Crystal  System  Method  Remark  Result
decomposition of adsorbed RhCl(CO)2 to adsorbed RhCl(CO) and adsorbed CO on Rh(211) with 7.5 preadsorbed O atoms per nm²  periodic surface cell of 1.07 square nanometres  rev-vdW-DF2  this method missed its lab check on clean surfaces' barriers; the barrier may be too high, as the path starts above the reactants' lowest state; the layer rearranges into a higher form than its reference, and a lower one may exist  apparent activation energy relative to the gas-phase reactant -2.34 eV; ΔE_a,app (covered − clean), with gas-phase reference states 2.00 eV
SrTiO3 (perovskite, 8 f.u. cell, 4 Ba in place of Sr)  one quasi-random cell, (110) film at 0% biaxial strain, space group Cc  PBEsol  not checked against measurements; for one orientation of the dopants  wavenumber of the lowest-lying optic mode at the Brillouin-zone centre (40-atom cell, no LO–TO splitting) 91 cm^-1; highest zone-centre optical phonon frequency in the 40-atom cell without LO-TO splitting 798 cm^-1